Calculations on the (11-20) facet of O3-type sodium chromium disulfide (3.5 Å film) with BLYP yield an E_vac − EF of 3.5 eV. With GGA-PBEsol, we obtain for hafnium mononitride (HfN) (P63/mmc) a cell length a of 3.119 Å, a lattice parameter c of 5.382 Å, a ρ of 14.10 g cm⁻³, an average nearest-neighbor distance of 2.248 Å and a shortest interatomic distance of 2.248 Å. Experimentally, HfN (Fm-3m) has a density of 14 g/cm³ (theoretical density). With GGA-PBE, we obtain for the (010) facet of HfMoP2 (Imm2) (6.8 Å film) a density of states at the Fermi energy of 0.774 states/eV per atom. Calculations on a neutral Se vacancy in CdZnSeTe (P3m1) (36-atom cell, from the pure elements) with PBE+D3(BJ) (remark: doubtful: it includes the strain energy of another functional's geometry) yield a formation enthalpy of 3.0 eV. Calculations on Th2Al5Pt (Amm2) with GGA-PBEsol yield an aggregate shear-wave velocity VS of 2.042 km/s and an elastic-constant Debye temperature TD of 250.2 K. Calculations on the (010) facet of indium monoselenide (InSe) (Pnnm) (22.2 Å film) with SCAN yield a calculated bandgap of 0.0 eV. In experiments on bulk InSe (phase not stated), the band gap is 1.3 eV (298 K, direct, bulk). Calculations on a neutral N vacancy (site 2 of 2) in β-silicon nitride (28-atom cell, N-rich) with PBE+D3 (remark: doubtful: it includes the strain energy of another functional's geometry) yield a formation enthalpy of 5.5 eV. With r²SCAN, we obtain for the (110) facet of B2 CoTi (Pm-3m) (4.2 Å film) (remark: doubtful) an E_vac − EF of 4.2 eV. Calculations on Cd2SeS (P-4m2) with r²SCAN yield an average volume per atom of 27 Å³/atom. With GGA-PBE, we obtain for WC-type molybdenum monocarbide an E_form of -0.2 eV/atom. In experiments on it, the formation enthalpy is -8.4 kJ/mol (simple hexagonal, 298 K). Calculations on Ca6As3BrCl2 (P31m) with GGA-PBEsol yield an average volume per atom of 30 Å³/atom. Calculations on InGaNSb (R3m) with GGA-PBEsol (remark: doubtful) yield a ⟨vF⟩ of 4.103 10⁵ m/s. With DFT-LDA, we obtain for C substituting for N (site 1 of 6) in In2AlN3 (P3m1) (1 in 18) (remark: doubtful: the moment doesn't fit the electron count, so bands are partly filled on this k-mesh) a net spin magnetisation per cell of 0.797 μB and a largest local magnetic moment (spin contribution) of 0.298 μB. Calculations on the (010) facet of Ta3CN2 (Ama2) (9.1 Å film) with PET-OMat-S (machine-learned potential) yield a γ_surf of 3.0 J m-2. Calculations on the (11-20) surface of B4N3P (P3m1) (5.4 Å film) with r²SCAN (remark: doubtful: it includes the strain energy of another functional's geometry) yield a γ_surf of -0.7 J m-2. Calculations on a (110) film of CrCo (about 9 Å thick ({100} on the underlying cubic axes)) with GGA-PBEsol yield an E_vac − EF of 4.7 eV.